r2SCAN+rVV10 gives Cs2Pb3S4 (C2/c) a cell volume per atom of 33.2 Å^3/atom.
r2SCAN+U gives FeBi25O39 (R3) a m*_DOS (electrons) of 1.3 m_e, a 300 K effective density of conduction-band states NC of 3.6e+19 per cm³, an energy separation to the next conduction band of the same spin of 0.00 eV, a separation between Ec↑ and Ec↓ of 0.03 eV, a hole effective mass of 6.6 m_e and a density of states effective mass of holes of 3.7 m_e.
r2SCAN+rVV10 shifted to the HSE06 gap predicts that C10H8N2O8 (P21/c) has a photon energy at which the direct absorption coefficient reaches 1 μm⁻¹ of 3.31 eV, a calculated absorption threshold measured from the band-gap energy of 0.31 eV, a photon energy at which the direct absorption coefficient reaches 10 μm⁻¹ of 3.98 eV, a 589 nm absorption coefficient due to k-conserving transitions of 0.00 per μm and an ideal solar cell efficiency for a 0.5 μm thick absorber with direct absorption only of 2.2 %.
r²SCAN gives Ba5Si2N6 (C2/m) a hull distance of 34 meV per atom, an energy of cohesion of 4.76 eV per atom and a crystallographic density Dx of 5.55 g/cm³.
r²SCAN predicts that AlNi6Ta (P4/mmm) has a small-sphere absorption in water over the 400–700 nm range of 11 μm²/μm³ and a small-sphere absorption in water over the 700–1350 nm range of 2.3 μm²/μm³.
HSE gives PuCaCs2I6 (Fm-3m) a calculated smallest direct gap of 1.61 eV.
r2SCAN+rVV10 gives AlCuI2Cl2 (C2) an average volume of copper atoms by Bader partitioning of 15.9 Å³, an average volume of aluminum atoms by Bader partitioning of 5.6 Å³, an average volume of iodine atoms by Bader partitioning of 47.8 Å³ and an average volume of chlorine atoms by Bader partitioning of 32.6 Å³.
r2SCAN+rVV10 predicts that CsRbAl2Br8 (R-3) has a me* in the ab plane of 0.37 m_e and a me*[001] of 0.42 m_e.
r²SCAN gives Zn20Ru2U (Fd-3m) a crystallographic density Dx of 8.27 g/cm³.
r²SCAN gives LiCuPu2O2Se2 (P-4m2) a copper 3d occupation number per atom of 9.8, a centroid of the occupied Cu 3d PDOS (E_VBM = 0) of -2.77 eV, a plutonium 6d occupation number per atom of 1.3, a centroid of the occupied Pu 6d PDOS (E_VBM = 0) of -4.96 eV, a plutonium 5f occupation number per atom of 5.2 and a centroid of the occupied Pu 5f PDOS (E_VBM = 0) of -1.10 eV.
r2SCAN+rVV10 gives Rb2SrNpTe4 (P2/m) an average Rb Bader charge of 0.78 e, an average Sr Bader charge of 1.47 e, an average Np Bader charge of 1.76 e and an average Te Bader charge of -1.20 e.
r2SCAN+rVV10 predicts that Bi6GaCa5 (C2/m) has a density of states at the Fermi energy of 0.43 per eV per atom.
r2SCAN+SOC gives RbCO3 (C2/c) an energy separation of the spin-split valence bands of 0.00 meV, a linear spin-splitting coefficient for holes of 0.00 eV Å, a spin-splitting energy ΔE (CB) of 0.00 meV and a conduction band spin splitting parameter αc of 0.00 eV Å.
r2SCAN+rVV10 gives C10H10N4 (P-1) a m*_DOS (electrons) of 4.7 m_e, a 300 K effective density of conduction-band states NC of 2.6e+20 per cm³, an energy difference between the first and second conduction bands of 0.26 eV, a hole effective mass of 2.2 m_e, a density of states effective mass of holes of 4.2 m_e and an effective density of states in the valence band at 300 K of 2.1e+20 per cm³.
r2SCAN+U+rVV10 shifted to the HSE06 gap predicts that TiSrCsI6 (P1) has a refractive index at 589 nm for light polarized at 23° to a of 2.12, a n (λ = 589 nm, E at 58° to b) of 2.16 and a n (λ = 589 nm, E at 33° to b) of 2.20.
r²SCAN predicts that AuPt3La2Sb4 (P-4m2) has an unscreened intraband plasma energy of 3.71 eV, a minimum Drude plasma frequency over polarization directions of 2.72 eV, an energy of the lowest plasmon mode of 14.11 eV, a solar absorptance of an opaque sample of 44 %, a VLT (10 nm film) of 23 % and a spectral width of the indefinite-permittivity range of 0.00 eV.
r²SCAN predicts that Ca2SiS8O28 (P21/c) has an average volume of calcium atoms by Bader partitioning of 12.1 Å³, an average volume of silicon atoms by Bader partitioning of 2.5 Å³, an average volume of sulfur atoms by Bader partitioning of 3.7 Å³ and an average volume of oxygen atoms by Bader partitioning of 15.4 Å³.
r²SCAN gives ordered CuSe0.5S1.5 (Pm) a Cu-3d N(EF) per eV per Cu atom of 0.38, a Se-4p N(EF) per eV per Se atom of 0.48 and a S-3p N(EF) per eV per S atom of 0.41.
r²SCAN predicts that Cu2HgO (I41/amd) has an average Cu Bader charge of 0.63 e, an average Hg Bader charge of -0.11 e and an average O Bader charge of -1.14 e.
r²SCAN predicts that Al3RhLa3Si2 (P-62m) has a principal EFG component Vzz at the Al site of -2.68 ×10²¹ V/m², an Al-site field-gradient asymmetry parameter of 0.17, a magnitude of e²qQ/h at the Al site of 9.48 MHz, a frequency of the uppermost Al NQR line of 2.83 MHz, a principal EFG component Vzz at the Si site of -5.07 ×10²¹ V/m² and a Si-site field-gradient asymmetry parameter of 0.00.
r2SCAN shifted to the HSE06 gap predicts that BiLaGeO5 (Pbca) has a photon energy at which the direct absorption coefficient reaches 1 μm⁻¹ of 5.07 eV, a calculated absorption threshold measured from the band-gap energy of 0.23 eV, a photon energy at which the direct absorption coefficient reaches 10 μm⁻¹ of 5.28 eV, a 589 nm absorption coefficient due to k-conserving transitions of 0.00 per μm and an ideal solar cell efficiency for a 0.5 μm thick absorber with direct absorption only of 0.0 %.
r2SCAN+U gives MnCaSrO4 (I4mm) a cell volume per atom of 12.2 Å^3/atom.
r²SCAN predicts that PrScB2O6 (R-3) (remark: 4f levels left out) has a hull distance of 21 meV per atom and a crystallographic density Dx of 4.32 g/cm³.
r²SCAN predicts that Ir-193 Moessbauer spectrometry of Sn2Zn3Ir2 (P63/mmc) has an average isomer shift relative to Ir metal of 0.15 mm/s.